Calculated properties

We ran r2SCAN+U on SrNi7Ge12O32 (Cm) and found that its bulk modulus is 153 GPa.

We ran r2SCAN+rVV10 on Al2C3N6 (R-3c) and found that its bulk modulus is 114 GPa.

When Al2Si4O12 (P-1) is calculated with r2SCAN+rVV10, the formation energy is -2.90 eV per atom.

When Ga2Cu2Pa (P4/nmm) is calculated with r²SCAN, the density is 9.96 g/cm³, the energy above competing phases is -14 meV/atom, the cohesive energy is 4.28 eV/atom and the states at Fermi level is 0.56 per eV per atom.

We ran r2SCANh on Ti3Pb4TeO13 (R3m) and found that its net magnetic moment is 0.00 μB per atom.

When the (11-22) face of SrGa2 (strontium digallide) (P6/mmm) is calculated with r²SCAN, the work function is 3.41 eV.

We ran r²SCAN on the (001) surface of Y4Cu2AuSb8 (P-4m2) (remark: on the Y side of (001), next to Y) and found that its energy of H2O's fragments side by side in r2SCAN is -0.47 eV.

We ran a hydrogen-like model (on r2SCAN+rVV10's band mass) on a Bi vacancy (VBi) in BiSb7Te12 (C2/m) (remark: a hydrogen-like estimate) and found that its defect's acceptor level by HSE06, above the valence-band top is 0.00 eV and its defect's deepest level by HSE06, from the nearer band edge is 0.01 eV.